Simulation summary

compound & space group & expt. & method & result \\
\hline
hexagonal barium diiodide & P$\bar{6}$2m & - & r2SCAN, of the electrons alone, at long wavelengths & refractive index 2.012; birefringence 0.029 \\
monoclinic diantimony trisulfide & P2$_{1}$/m & Sb2S3 (amorphous): refractive index = 2.943 (at 800 nm, ellipsometry); Sb2S3 (stibnite, Pnma): size of the birefringence = 0.37 (single crystal, at 431 nm, difference of two measured principal indices) & PBEsol, of the electrons alone, at long wavelengths & refractive index 3.741; birefringence 0.702 \\
monoclinic TlAsTe$_{2}$ & P2/c & - & r2SCAN, of the electrons alone, at long wavelengths & refractive index 5.020; birefringence 1.100 \\
tetragonal barium perrhenate & I$\bar{4}$m2 & - & r2SCAN, of the electrons alone, at long wavelengths & refractive index 1.567; birefringence 0.038 \\
rhombohedral WTeO$_{6}$ & R$\bar{3}$ & - & r2SCAN, of the electrons alone, at long wavelengths & refractive index 2.306; birefringence 0.059 \\
monoclinic GaAlO$_{3}$ & C2/m & - & r2SCAN, of the electrons alone, at long wavelengths & refractive index 1.827; birefringence 0.046 \\
orthorhombic KCu$_{2}$GaS$_{3}$ & Ama2 & - & r2SCAN, of the electrons alone & refractive index 2.654; birefringence 0.114 \\
hexagonal NaSbTe$_{2}$ & P6$_{3}$/mmc & - & r2SCAN, of the electrons alone, at long wavelengths & refractive index 3.685; birefringence 1.334 \\
gamma-nitrate of potash & - & KNO3 (Pnma): refractive index = 1.335 (at 589 nm, lower of two listed indices); KNO3 (niter, Pnma): size of the birefringence = 0.172 (single crystal, at 589 nm) & r2SCAN, of the electrons alone, at long wavelengths & refractive index 1.473; birefringence 0.200 \\
Li2ZrTeO6 & R3 & - & r2SCAN, of the electrons alone, at long wavelengths & refractive index 1.990; birefringence 0.042 \\
orthorhombic Cs$_{2}$GeCl$_{4}$ & Fmm2 & - & r2SCAN, of the electrons alone, at long wavelengths & refractive index 1.838; birefringence 0.149 \\
monoclinic Mg$_{2}$C$_{2}$AsN$_{3}$ & C2 & - & r2SCAN, of the electrons alone & refractive index 1.962; birefringence 0.061 \\
K2NbO3(OH) & Cc & - & r2SCAN, of the electrons alone, at long wavelengths & refractive index 1.921; birefringence 0.236 \\
monoclinic Sb$_{2}$(AsO$_{4}$)(PO$_{4}$) & Pm & - & r2SCAN, of the electrons alone, at long wavelengths & refractive index 1.891; birefringence 0.224 \\
monoclinic lithium boronitride & C2/m & - & LDA, of the electrons alone & refractive index 1.995; birefringence 0.343 \\
Dy2Ti3O9 & Pnma & - & r2SCAN, of the electrons alone, at long wavelengths & refractive index 2.299; birefringence 0.015 \\
Pb(HCO2)2 & P21212 & - & r2SCAN, of the electrons alone, at long wavelengths & refractive index 1.741; birefringence 0.073 \\
monoclinic KCu$_{3}$Te$_{2}$ & C2/m & - & r2SCAN, of the electrons alone & refractive index 2.826 \\
orthorhombic Li$_{2}$MgCl$_{4}$ & Pna2$_{1}$ & - & r2SCAN, of the electrons alone, at long wavelengths & refractive index 1.535; birefringence 0.012 \\
monoclinic KCaBO$_{3}$ & C2/m & - & r2SCAN, of the electrons alone, at long wavelengths & refractive index 1.657; birefringence 0.061 \\
rhombohedral Na$_{3}$SbSeS$_{3}$ & R3m & - & r2SCAN, of the electrons alone, at long wavelengths & refractive index 2.133; birefringence 0.079 \\
tetragonal AgYS$_{2}$ & I4$_{1}$md & - & r2SCAN, of the electrons alone, at long wavelengths & refractive index 2.616; birefringence 0.128 \\
orthorhombic ordered Rb$_{0.5}$Na$_{0.5}$ZnP & Pmma & - & r2SCAN, of the electrons alone & refractive index 2.709; birefringence 0.816 \\
rhombohedral LiLuO$_{2}$ & R$\bar{3}$m & - & r2SCAN, of the electrons alone & refractive index 1.920; birefringence 0.205 \\
rhombohedral Sr$_{2}$PdTiO$_{6}$ & R$\bar{3}$ & - & r2SCAN, of the electrons alone, at long wavelengths & refractive index 2.431; birefringence 0.248 \\
orthorhombic Li$_{2}$(BH$_{4}$)Br & Pna2$_{1}$ & - & r2SCAN, of the electrons alone, at long wavelengths & refractive index 1.609; birefringence 0.009 \\
trigonal ordered Rb$_{0.5}$KLi$_{0.5}$SO$_{4}$ & P$\bar{3}$m1 & - & r2SCAN, of the electrons alone, at long wavelengths & refractive index 1.536; birefringence 0.005 \\
rhombohedral Cs$_{2}$LiGaF$_{6}$ & R3m & - & r2SCAN, of the electrons alone, at long wavelengths & refractive index 1.513; birefringence 0.000 \\
cubic trilithium antimonide & - & - & r2SCAN, of the electrons alone, at long wavelengths & refractive index 2.950; birefringence 0.000 \\
BeB2S4 & I-4 & - & r2SCAN, of the electrons alone & refractive index 2.461; birefringence 0.041 \\
monoclinic NaAlSi$_{3}$O$_{8}$ & C2 & NaAlSi3O8 (albite, P-1): refractive index = 1.529 (average index), size of the birefringence = 0.008 (single crystal, visible) & r2SCAN, of the electrons alone, at long wavelengths & refractive index 1.483; birefringence 0.013 \\
rhombohedral HoCuGeCl$_{6}$ & R3 & - & r2SCAN, of the electrons alone, at long wavelengths & refractive index 1.936; birefringence 0.061 \\